Simulation summary

## In₂Ni₄Ti₃ZrSb₂ in C2, No. 5
PBEsol results
alloy formation enthalpy from the I4̄2d parent compounds Ti₂Ni₂InSb and Zr₂Ni₂InSb: 12.45 meV/atom